First-principles data

I1 N1 Zn2 (#62) / r2SCAN / net moment 0.0 μB/atom
As1 Cr2 O8 Y1 (#8), gap: own, wavelength: 365, period: 100, width: 30, height: 150 / r2SCAN+U, with independent particles / film's refractive index n at 365 nm 2.60 / film's extinction coefficient k at 365 nm 0.48
B1 K1 O8 P2 Pb1 (#9) / r2SCAN / bulk modulus 62 GPa
calcium zinc oxysulfide (#186) / r2SCAN with the gap of HSE06, with independent particles / film's extinction coefficient k at 532 nm 0.00 / film's refractive index n at 532 nm 2.16
Sb2SeBr (R-3m) / r2SCAN+rVV10 / energy of formation -0.3 eV/atom
Pr3SnN (Pm-3m) / r2SCAN+rVV10 (remark: 4f moments left out) / net moment 0.0 μB/atom
Ga5 O12 Sc3 (#230) / HSE06 / volume 11 Å³/atom
RhSbS (P213) / HSE06 / computed least direct gap 1.83 eV
O4 Sn1 Ti1 (#35) / the Bethe-Salpeter equation (on r2SCAN's bands) / binding energy of the lowest singlet exciton by the Bethe-Salpeter equation 0.428 eV / separation of the lowest singlet from the first that isn't dark 428 meV / height of the lowest singlet exciton above the lowest triplet 27.8 meV
Ba4 Nb9 O18 Zr1 (#139) / r2SCAN / shear modulus 115 GPa / Young's modulus 286 GPa
C4 Hf3 Ta1 (#166) / r2SCAN / density 13.11 g/cm³ / energy above competing phases 10 meV/atom / cohesive energy 8.20 eV/atom / states at Fermi level 0.20 per eV per atom
ScInTe3 (Cmc21), start: r²SCAN / GW (G0W0 from r2SCAN) / computed band gap 1.5 eV